DFT results

Q: What does PBE give for In2GaAlO6 (Cm) (+1% biaxial strain in the (001) plane)?
A: The strain-induced change in total energy is 1.193 meV per atom and the half-trace of the in-plane stress tensor (compression negative) is 1.870 GPa.

Task: estimate the PET-OMAD-S (machine-learned potential) result for bcc Ta (+1.12% shear strain between [110] and [001]).
Answer: strain-induced change in total energy 0.250 meV per atom and shear stress 0.365 GPa